Computed values

## AgAlSe₂ (silver aluminum selenide) in P3m1
HSE06 hybrid DFT results
net moment: 0.00 μB/atom

## VO in Pbcm
r2SCAN meta-GGA results
net moment: 0.00 μB/atom

## Li₄EuSb₂ (lithium europium antimonide) in R-3m
r²SCAN+rVV10 results
remark: the magnetic order is undecided
net moment: 1.00 μB/atom

## AgHg2InSe4 in I-42m
r²SCAN+rVV10 results
net moment: 0.00 μB/atom

## Ba₂HoCu₃O₆ (barium holmium copper oxide) in P4/mmm
HSE06 hybrid DFT results
remark: 4f moments left out
net moment: 0.00 μB/atom

## LiBeBO3 in P-6c2
r2SCAN meta-GGA results
net moment: 0.00 μB/atom

## Mo₂O₅ (molybdenum oxide) in I4₁/amd
r2SCAN meta-GGA results
net moment: 0.00 μB/atom

## NbCoB (niobium cobalt boride) in I4/mmm
r2SCAN meta-GGA results
net moment: 0.00 μB/atom

## NaLaTi2O6 in Imm2
r2SCAN meta-GGA results
net moment: 0.00 μB/atom

## Ba(PF6)2 in Pa-3
r²SCAN+rVV10 results
net moment: 0.00 μB/atom

## K₅Co₈S₁₀ (potassium cobalt sulfide) in P1
r2SCAN meta-GGA results
net moment: 0.22 μB/atom

## alpha-BiB₃O₆
DFT (PBE) results
net moment: 0.00 μB/atom